| compound | space group | theory | remark | density of states within about 0.2 eV of the Fermi level [states/eV per atom] |
|---|---|---|---|---|
| HfMoN₂ | P-6m2, hexagonal | DFT-PBE | doubtful: the average over energy may be far from the value at the Fermi level itself, and can even change the other way | 0.633 |